DFT results

formula; space group; case; functional; remark; lowest zone-centre optic mode frequency (negative when imaginary) [cm⁻¹]
IrNi2Si4; R-3m; -; MACE-MPA-0 (machine-learned potential); -; 81.45
trigonal CoNiV2Sb4; P-3m1; -; SevenNet-l3i5 (machine-learned potential); -; 64.52
tetragonal Ti3Ni4; I4/mmm; -; EAM (force field); doubtful: it relaxed to a cell whose proportions differ from the given one's by over 8%; 101.7
tetragonal GaBN2; P-4m2; -; PET-MAD-S 1.6+D3(BJ) (machine-learned potential); -; 345.7
Mn2Fe3Co3; R-3m; -; PET-OMat-S (machine-learned potential); -; 62.48
orthorhombic Pb3Si2C3; Fmm2; -; MACE-MPA-0 (machine-learned potential); doubtful: it relaxed to a cell whose proportions differ from the given one's by over 8%; -120.5
Cu3InSb2; Cmcm; -; PET-OMAD-S (machine-learned potential); -; 69.79
cubic MnFeRhGe; F-43m; -; PET-OMat-S (machine-learned potential); -; 196.6
tetragonal MgRu2CoC; P4/mmm; -; SevenNet-l3i5 (machine-learned potential); -; -101.9
rhombohedral Ge3SnSeTe3; R3m; -; MACE-MPA-0 (machine-learned potential); -; 38.11
monoclinic Cd4Hg6TeS3Se6; Pm; -; Stillinger-Weber (force field); -; 30.26
TaSSe; -; 2D sheet, uniaxial strain εxx = +2%, x ∥ shortest lattice vector; DFT-PBEsol; -; 159.2
tetragonal Mg3Pt4Ga; P4/mmm; -; DFT-r2SCAN; -; 50.20
orthorhombic HgZn2Te3; Imm2; -; DFT-PBEsol; -; 30.83
tetragonal ZrSi5N8; I-4; -; GFN1-xTB (tight binding); -; 108.7
triclinic CaCu2In2S5; P1; -; PET-OMAD-S (machine-learned potential); -; 37.42
trigonal InGaAs2; P3m1; in the unit cell of InGaP2; MACE-MPA-0 (machine-learned potential); -; 43.75
monoclinic Ba2SrHgO4; P2/m; -; PET-OMat-S (machine-learned potential); -; -58.01
trigonal ZnGeF6; P-31c; -; PET-MAD-S 1.6 (machine-learned potential); -; 94.94
monoclinic Ni7Ag4; C2/m; -; SevenNet-l3i5 (machine-learned potential); -; 49.52
Mg4RhPd2Ag; R-3m; -; SevenNet-0 (machine-learned potential); -; 68.16
trigonal Al3NiRh; P3m1; -; DFT-HSE06; -; 193.0
Ba2CuAs2; Cmc21; -; PET-OMat-S (machine-learned potential); -; 35.83
tetragonal Ba2SrRuSe6; I4/m; -; MACE-MPA-0 (machine-learned potential); -; 25.02
orthorhombic Be8HfNb3; Fmmm; -; PET-MAD-S 1.6 (machine-learned potential); -; -58.56
rhombohedral Cd3Zn5Te8; R3m; -; PET-OMAD-S+D3(BJ) (machine-learned potential); -; 17.07
Ir2Cu3Al3; P3m1; -; PET-OMAD-S (machine-learned potential); -; 24.90
trigonal Cu7Au2; P-31m; -; DFT-PBEsol; -; 59.72
tetragonal Ta4Ir; I4/m; -; HSEsol; -; 105.0
Cu4Zn5; I4/mmm; -; PET-MAD-S 1.6 (machine-learned potential); doubtful: it relaxed to a cell whose proportions differ from the given one's by over 8%; 118.2
orthorhombic MoCoGe; Pnma; -; MACE-MPA-0 (machine-learned potential); -; 68.96
Sc2Ti2O7; Fd-3m; -; SevenNet-l3i5 (machine-learned potential); -; -153.1